DFT results

[r2SCAN] Sr10Ca [C2/m]: average QTAIM atomic volume of Sr = 53.4 Å³, average QTAIM atomic volume of Ca = 79.1 Å³
[r2SCAN] Ta2Nb10InSn3 [Pmmm, no. 47]: average QTAIM atomic volume of Ta = 18.1 Å³, average QTAIM atomic volume of Nb = 17.5 Å³, average QTAIM atomic volume of In = 20.8 Å³, average QTAIM atomic volume of Sn = 22.0 Å³